We ran LAK on r²SCAN geometries on a Zn atom (bonded to 4 O; to 3 O without the defect; 3.68 Å from the defect) at interstitial H (charge -1; as a hydroxyl; nearest metals Zn at 2.4 Å, Ga at 2.4 Å, Ga at 2.8 Å, Ga at 3.4 Å and Ga at 3.6 Å) in melt-quenched amorphous InGaZnO$_{4}$ (quench rate 270 K/ps) (remark: such values missed their lab check; a learned potential made the glass; metals trap two of the electrons, and in HSE06 such forms are almost never as stable as charge +1; includes a lasting rearrangement of the glass) and found that its quadrupole coupling C_Q of ⁶⁷Zn is 42.3 MHz.